First-principles data

[rev-vdW-DF2] CH3CH(CH3)O on Pt(111): shortest bond from adsorbate O to surface Pt = 2.18 Å, C-C bond length within the adsorbate = 1.52 Å, C-O bond length within the adsorbate = 1.47 Å